LiRhNiIn (F-43m, No. 216) by DFT-r2SCAN => lowest optical phonon at the zone centre (negative if imaginary) 161.1 cm⁻¹
Sc3S2 (R-3m, No. 166), +2.25% shear strain between [11-20] and [0001] by PET-OMat-S (machine-learned potential) (remark: without LO-TO splitting) => highest zone-center phonon 331 cm⁻¹